First-principles data

Task: estimate the HSE06 result for LiOsF6 in P312.
Answer: mass per unit volume 5.146 g/cm^3, avg. NN distance r_NN 1.907 Å, cell parameter a 4.971 Å, unit-cell edge length c 4.692 Å and average distance from the Os site to its 6 nearest neighbors 1.880 Å

Task: estimate the r2SCAN result for K3H2Br in P-3m1.
Answer: mass per unit volume 2.014 g/cm^3, avg. NN distance r_NN 2.970 Å, cell parameter a 4.254 Å, unit-cell edge length c 10.48 Å and average distance from the Br site to its 6 nearest neighbors 3.219 Å

Q: What does r2SCAN give for Al5PSb4 in I-4?
A: The mass per unit volume is 3.958 g/cm^3, the avg. NN distance r_NN is 2.532 Å, the cell parameter a is 9.530 Å, the unit-cell edge length c is 6.032 Å and the average distance from the Al site to its 4 nearest neighbors is 2.615 Å.

Q: What does r2SCAN give for In2C3N6 in R-3c?
A: The mass per unit volume is 3.745 g/cm^3, the avg. NN distance r_NN is 1.402 Å, the cell parameter a is 6.095 Å, the unit-cell edge length c is 28.91 Å and the average bond length from In to its 6 closest atoms is 2.240 Å.

Q: What does PBEsol give for FeRu3Pt4 in I4/mmm (remark: not the ground state; doubtful)?
A: The mass per unit volume is 16.90 g/cm^3, the unit-cell edge length c is 7.778 Å and the average bond length from Fe to its 12 closest atoms is 2.705 Å.

Task: estimate the r2SCAN result for Al2BAs2Sb in Imm2.
Answer: mass per unit volume 4.354 g/cm^3, avg. NN distance r_NN 2.256 Å, cell parameter a 3.899 Å, unit-cell edge length b 11.70 Å, unit-cell edge length c 5.625 Å and average distance from the Al site to its 4 nearest neighbors 2.507 Å

Task: estimate the r2SCAN result for IrAgCuGa in F-43m.
Answer: mass per unit volume 12.76 g/cm^3, avg. NN distance r_NN 2.636 Å, cell parameter a 6.087 Å and average distance from the Ag site to its 8 nearest neighbors 2.636 Å

Task: estimate the r2SCAN result for ordered Mg0.5Hg0.5Se in R-3m.
Answer: mass per unit volume 5.645 g/cm^3, avg. NN distance r_NN 2.516 Å, cell parameter a 4.160 Å, unit-cell edge length c 22.55 Å and average distance from the Se site to its 4 nearest neighbors 2.664 Å

Q: What does r2SCAN give for Ca2Br3F in Pn-3m?
A: The mass per unit volume is 3.509 g/cm^3, the avg. NN distance r_NN is 2.964 Å, the cell parameter a is 6.845 Å, the average bond length from F to its 4 closest atoms is 2.964 Å and the average bond length from Br to its 4 closest atoms is 2.964 Å.

Task: estimate the r2SCAN result for CsVOBr4 in C2.
Answer: mass per unit volume 3.827 g/cm^3, avg. NN distance r_NN 2.369 Å, cell parameter a 12.01 Å, unit-cell edge length b 5.405 Å, unit-cell edge length c 7.381 Å and β (conventional cell) 109.8 degrees

Task: estimate the r2SCAN result for Mo2RuNi in Pmm2.
Answer: mass per unit volume 10.58 g/cm^3, avg. NN distance r_NN 2.647 Å, cell parameter a 2.734 Å, unit-cell edge length b 4.311 Å, unit-cell edge length c 4.684 Å and average distance from the Ru site to its 12 nearest neighbors 2.696 Å

Task: estimate the r2SCAN result for Ba3Y4O9 in R-3.
Answer: mass per unit volume 5.542 g/cm^3, avg. NN distance r_NN 2.322 Å, cell parameter a 6.098 Å, unit-cell edge length c 25.45 Å and average distance from the Y site to its 6 nearest neighbors 2.281 Å

Task: estimate the r2SCAN result for B2 rhodium aluminide ((110) biaxial strain, ε = -2%).
Answer: mass per unit volume 8.382 g/cm^3, avg. NN distance r_NN 2.527 Å, minimum first-shell coordination distance d_min of Al 2.527 Å, longest center-to-vertex distance in the Al coordination polyhedron 2.587 Å and out-of-plane strain ε_⊥ for the (110) orientation 1.472 %
Experiment gives unstrained RhAl (Pm-3m) a density of 8.1 g/cm³ (X-ray).

Task: estimate the r2SCAN result for L12 PtNi3 ((110) biaxial strain, ε = -1%).
Answer: mass per unit volume 13.10 g/cm^3, avg. NN distance r_NN 2.536 Å, minimum first-shell coordination distance d_min of Pt 2.536 Å, longest center-to-vertex distance in the Pt coordination polyhedron 2.586 Å and out-of-plane strain ε_⊥ for the (110) orientation 0.946 %

Q: What does r2SCAN give for MgIn2Hf3Ir6 in Immm?
A: The mass per unit volume is 16.19 g/cm^3, the avg. NN distance r_NN is 2.771 Å, the cell parameter a is 4.359 Å, the unit-cell edge length b is 6.994 Å, the unit-cell edge length c is 13.07 Å and the average bond length from Mg to its 8 closest atoms is 2.761 Å.

Q: What does HSE06 give for ordered NaKS0.5Se0.5 in P4mm?
A: The mass per unit volume is 2.188 g/cm^3, the avg. NN distance r_NN is 2.852 Å, the cell parameter a is 4.744 Å, the unit-cell edge length c is 7.931 Å and the average distance from the K site to its 4 nearest neighbors is 3.146 Å.

Task: estimate the PBEsol result for Au2NiAg3In2 in C222.
Answer: mass per unit volume 12.37 g/cm^3, avg. NN distance r_NN 2.831 Å, cell parameter a 5.844 Å, unit-cell edge length b 7.830 Å, unit-cell edge length c 5.901 Å and average bond length from Ag to its 12 closest atoms 2.887 Å

Task: estimate the r2SCAN result for InCu2Sn4 in R-3m.
Answer: mass per unit volume 7.408 g/cm^3, avg. NN distance r_NN 2.754 Å, cell parameter a 4.479 Å, unit-cell edge length c 27.74 Å and average distance from the In site to its 8 nearest neighbors 3.027 Å

Q: What does r2SCAN give for MgZn2S2Se in Imm2?
A: The mass per unit volume is 3.815 g/cm^3, the avg. NN distance r_NN is 2.385 Å, the cell parameter a is 3.924 Å, the unit-cell edge length b is 3.943 Å, the unit-cell edge length c is 16.77 Å and the average distance from the Mg site to its 4 nearest neighbors is 2.488 Å.

Q: What does r2SCAN give for Ag2PbS2Te in Imm2?
A: The mass per unit volume is 6.046 g/cm^3, the avg. NN distance r_NN is 2.585 Å, the cell parameter a is 4.401 Å, the unit-cell edge length b is 12.68 Å, the unit-cell edge length c is 6.048 Å and the average distance from the Pb site to its 2 nearest neighbors is 2.530 Å.

Task: estimate the r2SCAN result for Ba2AlSbO6 in Fm-3m.
Answer: mass per unit volume 6.811 g/cm^3, avg. NN distance r_NN 2.147 Å, cell parameter a 7.972 Å and average distance from the Al site to its 6 nearest neighbors 1.974 Å

Q: What does r2SCAN give for molybdenum trisulfide in Imma?
A: The mass per unit volume is 4.130 g/cm^3, the avg. NN distance r_NN is 2.232 Å, the cell parameter a is 6.842 Å, the unit-cell edge length b is 8.021 Å, the unit-cell edge length c is 5.631 Å and the average distance from the S site to the atoms in its nearest-neighbour shell is 2.232 Å.

Q: What does r2SCAN give for ordered Cs1.5Rb0.5N3Br in P4?
A: The mass per unit volume is 3.737 g/cm^3, the avg. NN distance r_NN is 2.273 Å, the cell parameter a is 6.294 Å, the unit-cell edge length c is 8.167 Å and the average distance from the Br site to its 18 nearest neighbors is 4.052 Å.

Task: estimate the r2SCAN result for L12 Fe3Pt in Pm-3m ((110) biaxial strain, ε = +2.4%).
Answer: mass per unit volume 11.36 g/cm^3, avg. NN distance r_NN 2.550 Å, minimum first-shell coordination distance d_min of Pt 2.550 Å, longest center-to-vertex distance in the Pt coordination polyhedron 2.711 Å and out-of-plane strain ε_⊥ for the (110) orientation -3.714 %